First-principles data

Formula  System  Method  Remark  ¹¹⁵In quadrupolar coupling constant C_Q [MHz]  Electric-field-gradient (EFG) asymmetry η
a-InGaZnO4 (cooling rate 270 K/ps)  In atom (bonded to 5 O; 3.03 Å from the defect) at interstitial H (charge -1; as H on metal; nearest metals Ga at 1.7 Å, Zn at 1.8 Å, Zn at 2.6 Å, In at 3.0 Å and Ga at 3.1 Å)  r2SCAN  such values missed their lab check, which had only other elements; a learned potential made the glass; usually not the lowest form at this charge; the sign means little, as η is near 1  218  0.97